DFT results

Crystal  Space group  Case  Method  Remark  Result  lab value
the gas-phase reaction ZrCl3(OiPr) → ZrCl3(OH) + propene  -  -  ωB97M-V//PBE0-D3(BJ)  not checked against measurements  enthalpy change of the reaction at 298 K 78.5 kJ mol⁻¹; Gibbs free energy of reaction at 298 K and 1 bar 29 kJ mol⁻¹; Gibbs free energy of reaction at 500 K and 1 bar -8 kJ mol⁻¹; Gibbs free energy of reaction at 700 K and 1 bar -46 kJ mol⁻¹  -
Ru(0001) surface, no adsorbates or surface termination groups  -  reaction RuO4 → RuO3* + O* (dissociative adsorption), surface cell area 1.01 nm²  r2SCAN+rVV10  not checked against measurements; a further reaction gives a lower product  reaction energy relative to the separated reactants -5.53 eV  -
amorphous InGaZnO4  -  reaction In-O + H2O → In-OH + H-O of one molecule with one In-O bond, at one 2.19 Å bond picked as typical, with the attacked In bonded to 6 O, and the leaving O to 4 In at angles of 108°, 112° and 139° to the bond  r2SCAN+rVV10  this method missed its lab check on reaction energies; a learned potential made the glass; other bonds change too; the search is unsure in glasses with a metal; the attacked bond doesn't fully break  reaction Gibbs energy at 25 °C and 1 bar partial pressure of each gas 1.13 eV; reaction Gibbs energy at 400 °C and 1 bar partial pressure of each gas 1.80 eV; reaction Gibbs energy at 900 °C and 1 bar partial pressure of each gas 2.66 eV  -
C54 TiSi2(001) with one adsorbed Ru atom per cell  -  157 Å² surface cell, with a the shortest axis and c the longest  PBEsol + Boltzmann transport  the same calculation in r2SCAN missed its lab check on pure metals; the bare face reconstructs in this cell; includes a change of the whole surface's reconstruction  diffuse scattering fraction 1 - p (0 for specular scattering) 0.767; current-direction-averaged slope of film resistivity versus inverse thickness per surface, thick-film limit 12.65 μΩ cm nm; resistivity size-effect coefficient per surface, Δρ × t, thick-film limit, transport along [100] 13.75 μΩ cm nm; resistivity size-effect coefficient per surface, Δρ × t, thick-film limit, transport along [010] 11.55 μΩ cm nm; diffuse scattering cross section per defect 81.9 Å²; resistivity-thickness product increment from surface defects, per unit areal density (1 nm⁻²), referenced to the clean surface 13.51 μΩ cm nm  -
bare wurtzite ZnO(10-10)  -  ordered monolayer of the thiol C18H38S (R-SH → RS* + H*, R = octadecyl, H* on a surface anion), 2.98 × 10¹⁴ molecules/cm², 1 per cell  rev-vdW-DF2  this kind of calculation missed its lab check; such tilts were far too large  tilt angle of the tails relative to the surface normal 60 deg  -
TiO<sub>2</sub> glass  -  one Ne atom, in the ring of 4 Ti and 4 O forming one cell's limiting constriction, whose centre lies 0.99 Å from the nearest atom of the undistorted network, shortest contact 2.19 Å for Ne···O  r2SCAN on r2SCAN+rVV10 geometries  not checked against measurements; a learned potential made the glass; bonds of the glass change  permeation barrier (highest point on the lowest-barrier path through the glass, relative to the free gas) 2.54 eV; E<sub>a</sub> for diffusion (highest transition state on the easiest route through the glass vs. the most stable site) 2.27 eV  -
β-Si<sub>3</sub>N<sub>4</sub>(0001) surface with 6.0 NH<sub>2</sub> and 6.0 NH groups per nm²  -  C atom (in C7H14HfN3; bonded to H, 2 C and Hf; one of 5 alike) of the adsorbed product of the step N-Hf(C5H5)(NMe2)2* + N2H4 → N-Hf(C5H5)(NMe2)(NHNH2)* + HNMe2 (earlier: HfCp(NMe2)3 binds at N-H and loses NMe2 as HNMe2), coverage 0.67 × 10¹⁴ cm⁻²  r2SCAN ΔSCF on r2SCAN+rVV10 geometries  its lab check passed, but had no case like this; the product may have lower forms  carbon 1s ionisation energy referred to the adsorbate-free surface's vacuum level after calibration against a single measured line 289.03 eV  -
ScAl  Pm-3m  Cl trapped at a vacancy of Al  r2SCAN+rVV10 on rescaled r2SCAN geometries  not checked against measurements  common logarithm of the vacancy content per matrix atom that puts half of the Cl in Cl–vacancy complexes at 100 °C -29.6; common logarithm of the vacancy content per matrix atom that puts half of the Cl in Cl–vacancy complexes at 400 °C -16.8; common logarithm of the vacancy content per matrix atom that puts half of the Cl in Cl–vacancy complexes at 800 °C -10.8  -
aqueous Si–N bond cleavage in Si(NH<sub>2</sub>)<sub>2</sub>(OH)-NHSiH<sub>3</sub> (Si3N4 cluster model) by H2O with the assistance of H<sub>3</sub>PO<sub>4</sub>  -  3 extra explicit H2O, [etchant] = 1 M, associative pathway  r2SCAN-D4/SMD//B3LYP-D4  this method missed its lab check; in ωB97M-V/SMD it lies below a neighboring minimum, so is no barrier from that side  Gibbs energy of the sixth transition state relative to the separated reactants (H transfer, 25 °C) -33.8 kJ/mol; Gibbs energy of the seventh transition state relative to the separated reactants (H transfer, 25 °C) -37.5 kJ/mol  -
AlCl3 adsorbed on bare Si0.5Ge0.5(100), with buckled dimers (p(2×2))  -  coverage 0.82 per nm², intact  r2SCAN+rVV10  one random arrangement of the alloy  shortest Al_ads–Ge_surf bond distance 2.47 Å; shortest Cl_ads–Si_surf bond distance 2.27 Å; maximum adsorption-induced Al–Cl bond length change 0.297 Å  -
elementary step BH<sub>2</sub>OC(CH<sub>3</sub>)(CHC(CH<sub>3</sub>)(O))(ads) → acac(ads) + BH<sub>2</sub>(ads) on the Ir(211) surface  -  acac: acetylacetonate  rev-vdW-DF2  not checked against measurements; a bond is so stretched that an adsorbate may be little more than its pieces  Δ<sub>r</sub>E for separately adsorbed species -0.13 eV  -
gas-phase ion-pair formation e⁻ + Te(OH)(OiPr) → Te(OH)⁻ + OiPr⁺ (rearranged) + e⁻  -  -  CCSD(T)//ωB97X-D3(BJ)  not checked against measurements  thermochemical threshold at 0 K 6.41 eV  -
AlH<sub>2</sub>I* on Al-terminated Al<sub>3</sub>Ti(110)  -  -  detailed balance with unit sticking on r2SCAN+rVV10//rev-vdW-DF2  the same calculation in rev-vdW-DF2 missed its lab check on binding energies  log10 of the desorption rate constant in s⁻¹ at 200 °C -6.2; log10 of the desorption rate constant in s⁻¹ at 300 °C -2.1; log10 of the desorption rate constant in s⁻¹ at 400 °C 0.8  -
reaction SiF<sub>2</sub>BrI(g) + e⁻ → SiF<sub>2</sub>I⁺(g) + Br(g) + 2e⁻  -  -  CCSD(T)//ωB97X-D3(BJ)  not checked against measurements  thermochemical threshold at 0 K 12.08 eV  -
the reaction CH2CCHCCH* → CHCCHCCH* + H* on Mo(110)  -  -  optB88-vdW//rev-vdW-DF2  not checked against measurements  Δ<sub>r</sub>E for separately adsorbed species -0.65 eV  -
wurtzite cadmium sulphide  P6<sub>3</sub>mc, No. 186  Na on the Cd site  r2SCAN+rVV10 with HSE06 band edges + a polaron self-interaction correction  may be too deep; a charge may not be stable; this method missed its lab check  (0/-) charge transition level above the VBM 0.32 eV; (0/-) charge transition level below the CBM 1.91 eV  CdS (P63mc): defect level above the valence band = 169 meV (for Na, acceptor, substitutional), defect level above the valence band = 169 meV (for Na, acceptor, Cd site)